DFT results

Task: estimate the r²SCAN with semicore states result for an O atom (bonded to 2 In and 2 Zn at 1.99 to 2.20 Å) in amorphous In-Ga-Zn-O (In:Ga:Zn = 5:1:3) (quenched structure 3, no defects) (remark: such values missed their lab check; a learned potential made the glass).
Answer: ¹⁷O quadrupolar coupling constant C_Q -1.63 MHz

Task: estimate the LAK on r²SCAN geometries result for an O atom (bonded to 4 In at 2.29 to 2.33 Å) in In-Ga-O in the amorphous phase (In:Ga at. ratio 3:1) (quenched structure 4, no defects) (remark: such values missed their lab check; a learned potential made the glass; the sign means little, as η is near 1).
Answer: ¹⁷O quadrupolar coupling constant C_Q 2.54 MHz

Task: estimate the HSE06 on r²SCAN geometries result for an O atom (bonded to 2 In and 1 Ga at 1.85 to 2.20 Å) in amorphous InGaZnO₄ quenched at 3 K/ps (quenched structure 4, no defects) (remark: such values missed their lab check; a learned potential made the glass).
Answer: ¹⁷O quadrupolar coupling constant C_Q 5.50 MHz

Q: What does r2SCAN give for an O atom (bonded to 2 In, 1 Ga and 1 Zn at 1.88 to 2.22 Å) in amorphous In-Ga-Zn-O (In:Ga:Zn = 10:1:1) (quenched structure 4, no defects) (remark: such values missed their lab check; a learned potential made the glass)?
A: The ¹⁷O quadrupolar coupling constant C_Q is -2.66 MHz and the electric field gradient asymmetry parameter is 0.71.

Q: What does LAK on r²SCAN geometries give for an O atom (bonded to 3 Ga; 3.65 Å from the defect) at an O vacancy (charge 0; the missing O was bonded to 3 Ga; nearest metals Ga at 1.3 Å, Ga at 1.7 Å, Ga at 3.0 Å, Ga at 3.2 Å and Ga at 3.3 Å) in Ga₂O₃ (amorphous) (remark: such values missed their lab check; a learned potential made the glass; includes a lasting rearrangement of the glass)?
A: The ¹⁷O quadrupolar coupling constant C_Q is 5.46 MHz.

Task: estimate the HSE06 on r²SCAN geometries result for an O atom (bonded to 3 In; 2.86 Å from the defect) at interstitial H (charge +1; as a hydroxyl; nearest metals In at 2.6 Å, Zn at 2.7 Å, In at 2.7 Å, In at 2.7 Å and In at 2.8 Å) in amorphous In-Ga-Zn-O (In:Ga:Zn = 2:1:2) (remark: such values missed their lab check; a learned potential made the glass).
Answer: ¹⁷O quadrupolar coupling constant C_Q 4.22 MHz

Q: What does HSE06 on r²SCAN geometries give for an O atom (bonded to 3 Ga at 1.85 to 1.97 Å) (the higher in coupling of 2 such) in amorphous Ga-Zn oxide (Ga:Zn = 5:1) (defect-free, quenched sample 2) (remark: such values missed their lab check; a learned potential made the glass)?
A: The ¹⁷O quadrupolar coupling constant C_Q is 6.25 MHz.

Task: estimate the r2SCAN result for an O atom (bonded to 3 In and 1 Zn; to 2 In and 1 Zn without the defect; 3.61 Å from the defect) at interstitial H (charge -1; as a hydroxyl; nearest metals Ga at 2.4 Å, In at 2.7 Å, In at 2.7 Å, In at 2.8 Å and In at 2.8 Å) in amorphous In-Ga-Zn-O (In:Ga:Zn = 2:1:1) (remark: such values missed their lab check; a learned potential made the glass; metals trap two of the electrons, and in HSE06 such forms are almost never as stable as charge +1).
Answer: ¹⁷O quadrupolar coupling constant C_Q 3.74 MHz and electric field gradient asymmetry parameter 0.34

Task: estimate the LAK on r²SCAN geometries result for an O atom (bonded to 2 In and 2 Zn at 2.05 to 2.35 Å) in amorphous In-Ga-Zn-O (In:Ga:Zn = 1:1:2) (quenched structure 6, no defects) (remark: such values missed their lab check; a learned potential made the glass).
Answer: ¹⁷O quadrupolar coupling constant C_Q -3.84 MHz

Task: estimate the r2SCAN result for an O atom (neighbours Zn at 1.86 Å (which has 3 O), Ga at 1.90 Å (4 O), Zn at 1.99 Å (4 O), Zn at 2.07 Å (3 O); 2.73 Å from the defect) at an O vacancy holding one H (charge +1; as H on metal; the missing O was bonded to 1 Ga and 2 Zn; nearest metals Ga at 1.8 Å, Zn at 1.9 Å, Zn at 2.3 Å, Zn at 2.6 Å and Ga at 3.3 Å) in amorphous In-Ga-Zn-O (In:Ga:Zn = 1:3:6) (remark: such values missed their lab check; a learned potential made the glass; the sign means little, as η is near 1).
Answer: ¹⁷O quadrupolar coupling constant C_Q -1.82 MHz and electric field gradient asymmetry parameter 0.99

Q: What does LAK on r²SCAN geometries give for an O atom (bonded to 1 In, 2 Ga and 1 Zn; 2.69 Å from the defect) at an O vacancy holding one H (charge +1; as H on metal; the missing O was bonded to 1 In and 2 Ga; nearest metals Ga at 1.7 Å, In at 2.0 Å, Ga at 2.8 Å, Ga at 2.9 Å and Ga at 3.3 Å) in amorphous In-Ga-Zn-O (In:Ga:Zn = 2:3:1) (remark: such values missed their lab check; a learned potential made the glass)?
A: The ¹⁷O quadrupolar coupling constant C_Q is 3.16 MHz.

Task: estimate the HSE06 on r²SCAN geometries result for an O atom (bonded to 3 In and 1 Zn; 3.38 Å from the defect) at an O vacancy holding two H (charge +2; as one H on metal and a hydroxyl; the missing O was bonded to 1 In and 3 Zn; nearest metals Zn at 1.8 Å, In at 2.0 Å, Zn at 2.4 Å, Zn at 2.4 Å and In at 3.6 Å) in amorphous In-Ga-Zn-O (In:Ga:Zn = 5:1:6) (remark: such values missed their lab check; a learned potential made the glass; includes a lasting rearrangement of the glass).
Answer: ¹⁷O quadrupolar coupling constant C_Q 2.61 MHz

Q: What does HSE06 on r²SCAN geometries give for an O atom (bonded to 4 Zn; 2.56 Å from the defect) at interstitial H (charge -1; as H on metal; nearest metals Zn at 1.7 Å, Zn at 1.7 Å, Zn at 2.5 Å, Zn at 2.7 Å and Zn at 2.8 Å) in In-Zn-O in the amorphous phase (In:Zn at. ratio 1:3) (remark: such values missed their lab check; a learned potential made the glass; usually not the lowest form at this charge)?
A: The ¹⁷O quadrupolar coupling constant C_Q is 2.39 MHz.